DFT results

rev-vdW-DF2 predicts that Ga4Se3S in P63mc, No. 186 (+1.2% uniaxial strain along [1-100]) has a mh* (harmonic average over directions) of 0.232 m0, a strain-induced change in total energy of 0.840 meV per atom and an axial stress under uniaxial loading (tensile positive) of 1.010 GPa.